## Y₄GeS₃ [No. 166]
r2SCAN meta-GGA results
second-order elastic constant C11: 150 GPa
second-order elastic constant C12: 47.3 GPa
second-order elastic constant C13: 57.5 GPa
second-order elastic constant C33: 137 GPa
second-order elastic constant C44: 70.2 GPa
second-order elastic constant C14: -21.3 GPa

## ordered Mg₀.₅Zn₀.₅Te [No. 26]
r2SCAN+rVV10 results
second-order elastic constant C11: 68.8 GPa
second-order elastic constant C12: 33.9 GPa
second-order elastic constant C13: 26.9 GPa
second-order elastic constant C22: 69.8 GPa
second-order elastic constant C23: 29.7 GPa
second-order elastic constant C33: 80.2 GPa

## CoPd₆Cu [No. 225]
r2SCAN meta-GGA results
second-order elastic constant C11: 214 GPa
second-order elastic constant C12: 155 GPa
second-order elastic constant C44: 78.3 GPa

## ordered CdGe₀.₅Si₀.₅As₂ [No. 82]
r2SCAN+rVV10 results
second-order elastic constant C11: 101 GPa
second-order elastic constant C12: 50.7 GPa
second-order elastic constant C13: 54.4 GPa
second-order elastic constant C33: 86.2 GPa
second-order elastic constant C44: 44.7 GPa
second-order elastic constant C66: 41.5 GPa

## NiIr₂Zn₅ [No. 139]
r2SCAN meta-GGA results
second-order elastic constant C11: 194 GPa
second-order elastic constant C12: 186 GPa
second-order elastic constant C13: 167 GPa
second-order elastic constant C33: 232 GPa
second-order elastic constant C44: 120 GPa
second-order elastic constant C66: 117 GPa

## Ti₅Mn₃ [No. 123]
r2SCAN meta-GGA results
second-order elastic constant C11: 245 GPa
second-order elastic constant C12: 59.5 GPa
second-order elastic constant C13: 71.9 GPa
second-order elastic constant C33: 203 GPa
second-order elastic constant C44: 23.6 GPa
second-order elastic constant C66: 20.0 GPa

## V₄CrAl [No. 12]
r2SCAN meta-GGA results
second-order elastic constant C44: 90.6 GPa
second-order elastic constant C55: 71.0 GPa
second-order elastic constant C66: 59.9 GPa
second-order elastic constant C15: -8.6 GPa
second-order elastic constant C25: 0.5 GPa
second-order elastic constant C35: -18.4 GPa

## B19 VPt
r2SCAN meta-GGA results
second-order elastic constant C11: 429 GPa
second-order elastic constant C12: 81.1 GPa
second-order elastic constant C13: 151 GPa
second-order elastic constant C22: 483 GPa
second-order elastic constant C23: 109 GPa
second-order elastic constant C33: 413 GPa